Calculations on a (21-30) slab of intermetallic Sc3Ni2In3 (P-62m, No. 189) (NM calculation) with r2SCAN meta-GGA yield a surface formation energy of 1.39 J m⁻².
With Boltzmann equation in r2SCAN+rVV10, we obtain for CsLaZnTe3 (Cmcm) a fraction of the phonon thermal conductivity carried by interband tunneling at 300 K (r2SCAN BTE) of 10.53 %, an anisotropy factor κ_lat(max)/κ_lat(min) at T = 300 K from the BTE with the r2SCAN meta-GGA of 3.70, a lowest directional κL at 300 K (r2SCAN, phonon BTE) of 0.39 W/mK, an average relative linewidth ⟨Γ/ω⟩ at 300 K from the r2SCAN phonon Boltzmann equation of 3.10 % and a mean phonon thermal conductivity κph at 300 K calculated using r2SCAN with van der Waals corrections of 0.882 W/mK.
With r2SCAN meta-GGA, we obtain for intermetallic ScNiCu (Cmcm, No. 63) a ħω_p (r²SCAN) of 4.33 eV, a 300 K resistivity of 8-nm-wide square nanowires calculated with the r²SCAN functional of 28.9 μΩ cm, an electrical resistivity due to phonon scattering at 77 K, calculated with Ziman's formula and the r2SCAN functional of 3.14 μΩ cm, an electron transport lifetime τtr at 300 K (Drude model, r2SCAN) of 12.8 fs, a r2SCAN relative temperature coefficient of the electron-phonon resistivity, d(ln ρ)/dT, at 300 K of 0.363 % per K and a ρ_max/ρ_min over crystal directions of 1.46.
Calculations on the potassium mercury tin selenide K2HgSnSe4 (I-42m, No. 121) with HSE06 hybrid DFT yield a theoretical smallest direct gap of 2.47 eV.
With r2SCAN meta-GGA, we obtain for Al2SiO4F2 (Pnma, No. 62) a LTC in the direction of easiest heat flow at 300 K from the phonon Boltzmann equation at the r2SCAN level of 26.52 W/mK.
Calculations on the thorium hafnium nitride ThHfN2 (R-3m, No. 166) with r2SCAN meta-GGA yield a current spin polarisation (positive for majority spin) of 0.00 %, a minimum plasma frequency over all directions of 4.09 eV, a largest principal plasma frequency of 5.05 eV, a ρλ product of 16.3 10⁻¹⁶ Ω m², a ρλ along the best axis of 14.9 10⁻¹⁶ Ω m² and a worst-axis ρλ product of 20.3 10⁻¹⁶ Ω m².
Calculations on the hafnium niobium nitride Hf5NbN6 (C2/m, No. 12) with r2SCAN, from the optical spectrum yield a plasma frequency of the conduction electrons of 5.80 eV.
Calculations on NiCeTeO6 (P42nm, No. 102) with r2SCAN+U yield a magnetic moment of 0.00 μ_B/atom.